DFT-PBEsol gives the band of the antisymmetric B-Cl stretch of Cl bonded to B (mixed with the skeletal bend at B bonded to two Cl and O; one mode per cell) at the reacting site after the step O-H* + BCl3 → O-BCl2* + HCl on α-cristobalite SiO₂(101) with a single-silanol density of 4.9 nm⁻² (1.6 nm² cell) (remark: not checked against measurements; the product may have lower forms; rough, from few k-points) an infrared band strength per cell, summed over the two in-plane axes of 490 km/mol. DFT-PBEsol predicts that the band of the symmetric N-H stretch of hydrogen-bonded NH2 bonded to Si (one mode per cell) at the reacting site after the step N-H* + Ru(EtCp)(dmpd) → N-Ru(EtCp)* + Hdmpd (dmpd = 2,4-dimethylpentadienyl) on β-Si3N4(0001) with 6.0 NH2 and 6.0 NH per nm² (1.5 nm² cell) (remark: not checked against measurements; the product may have lower forms; rough, from few k-points) has an infrared band strength per cell, summed over the two in-plane axes of 5.5 km/mol. rev-vdW-DF2 predicts that the band of the antisymmetric C-H stretch of CH3 bonded to C (6 modes per cell) at the reacting site after the step N-H* + Hf(NEtMe)4 → N-Hf(NEtMe)3* + HNEtMe on Si(100)-(2×1), with one NH2 and one H on each dimer, and every NH2 on the same side of the row (1.2 nm² cell) (remark: not checked against measurements; the product may have lower forms) has an out-of-plane IR intensity per cell of 32 km/mol. rev-vdW-DF2 gives the band of the C-H stretch of CH3 bonded to two Ru (the lower in wavenumber of 2 such; one mode per cell) at the reacting site after the step AlMe3 → AlMe2* + Me* on clean Ru(0001) surface (1.0 nm² cell) (remark: not checked against measurements; the product may have lower forms) an out-of-plane IR intensity per cell of 0.2 km/mol. r2SCAN+rVV10 predicts that the band of the W-Cl stretch of Cl bonded to W (one mode per cell) at the reacting site after the step WCl5 → WCl4* + Cl* on clean Ir(111) surface (1.0 nm² cell) (remark: not checked against measurements; this method's intensities are noisy here, and weak ones by twofold or more; the product may have lower forms) has an out-of-plane IR intensity per cell of 23 km/mol. rev-vdW-DF2 predicts that the band of the O-H stretch of OH bonded to Hf (one mode per cell) at the reacting site before the step O-H* + SiMe3(NMe2) → O-SiMe3* + HNMe2 on amorphous HfO2 with 6.7 OH per nm² (1.2 nm² cell) (remark: not checked against measurements; one small patch, and a learned potential made the glass) has an out-of-plane IR intensity per cell of 0.5 km/mol.